HSE06 run on AlO6Sc3 [No. 148] finished: theoretical least direct gap = 6.36 eV
r2SCAN run on strontium nickel niobate [No. 165], face: (1 0 4) finished: share of the equilibrium shape on {104} = 39 %
HSE06 run on hollandite BaO12Ti6 [No. 87] finished: density = 4.46 g/cm³, energy above competing phases = -7 meV/atom
r2SCAN+rVV10 run on AlInN4SnZn [No. 7] finished: energy of formation = -0.53 eV/atom
r2SCAN run on Al6Co3KP2 [No. 99], no spin finished: volume = 16.5 Å³/atom
r2SCAN run on La2Ni2Se [No. 65] finished: bulk modulus = 62 GPa
r2SCAN run on Ge4SiTeY6 [No. 59] finished: bulk modulus = 75 GPa
r2SCAN run on BaFe2N4Sr2 [No. 71] finished: net moment = 0.00 μB/atom